- Pd6AgAu3Sb2 (Cm): r2SCAN (remark: doubtful: it relaxed to a cell whose proportions differ from the given one's by over 8%) lowest optical-branch frequency at the BZ center (negative for an imaginary mode) 29.29 cm-1
- ordered Zn2SbI0.5Br0.5 (#82): r2SCAN lowest optical-branch frequency at the BZ center (negative for an imaginary mode) 23.72 cm-1, mean electronic dielectric constant ε∞ 7.464, long-wavelength refractive index n∞ averaged over polarisation directions 2.732
- YAlCl6 (#5): HSE06+D3 lowest optical-branch frequency at the BZ center (negative for an imaginary mode) 56.19 cm-1
- SnGe (P-6m2): HISS lowest optical-branch frequency at the BZ center (negative for an imaginary mode) 41.11 cm-1
- Pb3Cd2S2Se3 (R3m): r2SCAN (remark: doubtful) lowest optical-branch frequency at the BZ center (negative for an imaginary mode) 33.31 cm-1
- MgTaCo2 (P4/mmm): HSE06 (remark: doubtful) lowest optical-branch frequency at the BZ center (negative for an imaginary mode) 161.9 cm-1
- ordered Cd0.5Zn0.5O (#115): PBEsol lowest optical-branch frequency at the BZ center (negative for an imaginary mode) 93.24 cm-1, average κL at 300 K 16.81 W/mK, lattice contribution to the thermal conductivity normal to the c axis at 300 K 18.89 W/mK, mean phonon thermal conductivity κph at 300 K, excluding phonon-isotope scattering 17.72 W/mK
- BaLa2Au (P4mm): PET-MAD-S 1.6 (machine-learned potential) lowest optical-branch frequency at the BZ center (negative for an imaginary mode) 45.38 cm-1
- HfSi2 (P6222): HSE06 lowest optical-branch frequency at the BZ center (negative for an imaginary mode) 104.1 cm-1
- Eu2O2Se (#164): r2SCAN lowest optical-branch frequency at the BZ center (negative for an imaginary mode) 98.24 cm-1
- Fe2Pd4CuPt (#65), under 16 GPa: PBEsol lowest optical-branch frequency at the BZ center (negative for an imaginary mode) 66.73 cm-1
- In2AlP2As (#119): GFN1-xTB (tight binding) lowest optical-branch frequency at the BZ center (negative for an imaginary mode) 31.99 cm-1